First-principles data

| Crystal | Space group | Functional | Remark | Formation energy from the elements [eV/atom] |
|---|---|---|---|---|
| P3S3O2 | No. 139 | rVV10 | - | -0.24 |
| Hf2SnPtSe8 | No. 156 | HSE06 | doubtful: it includes the strain energy of another functional's geometry | -0.98 |
| LaNi2P2 | I4/mmm | PBEsol | - | -1.08 |
| Ba3MgO | No. 221 | PBEsol | - | -1.07 |
| K3NaW2O8 | No. 164 | WC | doubtful: it includes the strain energy of another functional's geometry | -2.16 |
| CaMg2AsBi | No. 156 | PBEsol | - | -0.72 |
| ZrNbGe2Sb2 | No. 99 | HSE06 | - | -0.57 |
| W6PtAg | No. 200 | r²SCAN+rVV10 | - | 0.30 |
| TiAuAl | No. 71 | HSE06 | doubtful: it includes the strain energy of another functional's geometry | -0.48 |
| Ni2CuMg3 | P-3m1 | SCAN | doubtful: it includes the strain energy of another functional's geometry | -0.14 |
| Cu3Ni4Ge2 | No. 164 | MS0 | doubtful: it includes the strain energy of another functional's geometry | -0.16 |
| Ag2CdGeSe2Te2 | No. 5 | PET-MAD-S 1.6 (machine-learned potential) | - | -0.29 |